| crystal | space group | system | theory | remark | result |
|---|---|---|---|---|---|
| Cu₄TiS₄ | No. 121 | at 300 K | DFT (r2SCAN) | - | median free path (heat carriers) 73 nm; median speed (heat carriers) 2.6 km/s; median lifetime (heat carriers) 19 ps |
| Cd₃PCl₃ | No. 164 | - | r2SCAN and r2SCAN+rVV10 | - | highest polar longitudinal frequency 395 cm-1 |
| BaSrMgP2 | Cmc21 | at 300 K | r2SCAN+rVV10 | - | lattice thermal conductivity 3.3 W/(m K); isotopically pure lattice thermal conductivity 3.3 W/(m K); lattice thermal conductivity in 100 nm grains 2.1 W/(m K); lattice thermal diffusivity 2.4 mm²/s; isochoric heat capacity 1.37 MJ/(m³ K); heat capacity weighted anharmonic linewidth percent of frequency 1.5 |
| La₃Si₂O₈Cl | No. 15 | at 600 K | DFT (r2SCAN) | - | lattice thermal conductivity (a) 1.0 W/(m K); lattice thermal conductivity (b) 0.97 W/(m K); lattice thermal conductivity (c) 1.3 W/(m K) |
| Ga₈BiAs₇ | No. 216 | - | DFT (r2SCAN) | - | mean linear thermal expansion (1000 K) 7.8 ppm/K; mean linear thermal expansion (1300 K) 7.9 ppm/K |
| GaNbO₄ | No. 30 | n-type carriers | r2SCAN with spin–orbit coupling | - | Seebeck coefficient at 600 K (doping 1e+18 per cm³) -845 μV/K; Seebeck coefficient at 600 K (doping 1e+19 per cm³) -646 μV/K; Seebeck coefficient at 600 K (doping 1e+20 per cm³) -448 μV/K; Seebeck coefficient at 600 K (doping 1e+21 per cm³) -252 μV/K |
| zinc-blende AlAs | - | - | r2SCAN with spin–orbit coupling | - | undoped carriers of each sign (900 K) 2e+15 per cm³ |
| SnSiS₃ | No. 14 | - | r2SCAN+rVV10 and r2SCAN | - | electron Frohlich coupling 2.25; electron polaron binding 57 meV; electron polaron mass 1.4 m_e; hole Frohlich coupling 2.81; hole polaron binding 73 meV; mean longitudinal polar phonon 25 meV |
| CsMnBi | P4/nmm | - | hybrid DFT (HSE06) | - | electronic permittivity 8.20; refractive index 2.86; birefringence 0.561; reflectance below the gap 0.233; electronic polarisability 17.8 Å³ per formula unit |
| Mg₂PtSi | No. 194 | - | DFT (r2SCAN) | - | plasma energy 4.6 eV; root mean square Fermi speed 0.83 ×10⁶ m/s; states of both spins at Fermi level 0.20 per eV per atom; electron phonon coupling lambda 0.29; transport electron phonon coupling 0.25; phonon energy below which half of the transport coupling lies 16 meV |
| KMgP3O9 | P-6c2 | - | DFT (r2SCAN) | signs depend on the cell's orientation | piezoelectric stress coefficient (e22) 0.06 C/m² |
| pyrite-type RuTe₂ | - | - | DFT (r2SCAN) | - | band gap's slope at 300 K (by thermal expansion) 0.04 meV/K; band gap's zero point shift (by thermal expansion) 6 meV; band gap's shift at 300 K (by thermal expansion) 15 meV |